First-principles data

SevenNet-0 (machine-learned potential) run on Ge1 Ir3 Pd3 Si2 (space group P-6, no. 174) finished: C44 = 41.77 GPa, Hill-averaged Poisson ratio = 0.409, longitudinal acoustic velocity (polycrystalline average) = 4.420 km/s, speed of sound (shear waves, polycrystal) = 1.735 km/s, elastic Debye temperature θD = 238.9 K
WC run on Fe1 Sb1 V1 (space group F-43m, no. 216), uniaxial strain ∥ [001]: +1.5% finished: atomic volume = 16 A^3/atom
DFT (r2SCAN) run on In1 Y10 Zn1 (space group I4/mmm, no. 139) finished: density of states within about 0.4 eV of the Fermi energy = 1.344 states/eV per atom, highest zone-center phonon frequency of the computed cell = 164.5 cm⁻¹, alloy formation enthalpy from the P4/mmm parent compounds Y5Zn and Y5In = 9.297 meV/atom
DFT (r2SCAN) run on In1 Ni2 Pd1 (space group P4/mmm, no. 123), at the lattice parameters of Ni2AuIn finished: net magnetic moment μ = 0.2 μ_B/atom
DFT (PBEsol) run on Ag2 Be1 S4 Si1 (space group I-4, no. 82) finished: C13 = 66.64 GPa, C33 = 93.47 GPa, C44 = 26.44 GPa, Hill-averaged Poisson ratio = 0.359, longitudinal acoustic velocity (polycrystalline average) = 5.139 km/s, speed of sound (shear waves, polycrystal) = 2.412 km/s
PET-OMAD-S (machine-learned potential) run on Al1 C2 Zr5 (space group P-6m2, no. 187) finished: arithmetic mean of the Voigt and Reuss shear moduli = 54.55 GPa, Young's modulus (Voigt–Reuss–Hill average) = 139.9 GPa, C11 = 210.0 GPa, C12 = 70.09 GPa, C13 = 60.81 GPa, C33 = 166.0 GPa
SCAN+rVV10 run on Al1 Ni1 Sc2 (space group Pmm2, no. 25) finished: density of states within about 0.2 eV of the Fermi energy = 0.450 states/eV per atom, Fermi-surface average of vF = 3.880 10⁵ m/s
hybrid DFT (HSE06) run on LaCo5Al2 (space group I4/mmm) finished: theoretical band gap = 0.0 eV
DFT (PBEsol) run on Ga1 H1 Na1 (space group R-3m, no. 166) finished: atomic volume = 17 A^3/atom
hybrid DFT (HSE06) run on C1 Mo2 N2 Ti1 (space group Cm, no. 8) finished: E_f = -0.8 eV/atom
hybrid DFT (HSE06) run on Al5 In1 Sb6 (space group C222, no. 21) finished: E_f = -0.3 eV/atom
DFT (LDA) run on Be1 S4 Zn3 (space group Amm2, no. 38) finished: theoretical band gap = 2.4 eV
DFT (r2SCAN) run on Cl4 In2 Rb1 Tl1 (space group P2/m, no. 10), (010) in-plane biaxial strain of +1.2% finished: maximum distance from In to its first-shell neighbors = 3.262 angstrom, lattice strain perpendicular to the (010) planes = -1.384 %
rSCAN run on Al2 Ga3 Lu1 P6 (space group P3m1, no. 156) finished: atomic volume = 22 A^3/atom
PET-OMAD-S (machine-learned potential) run on Al1 Ga1 In2 Sb4 (space group P-4m2, no. 115) finished: arithmetic mean of the Voigt and Reuss shear moduli = 23.27 GPa, Young's modulus (Voigt–Reuss–Hill average) = 59.41 GPa, C11 = 80.93 GPa, C12 = 16.97 GPa, C13 = 34.39 GPa, C33 = 65.26 GPa
hybrid DFT (HSE06) run on La2AlGa (space group Amm2) finished: lowest ω_opt(Γ) (< 0 if imaginary) = 73.64 cm⁻¹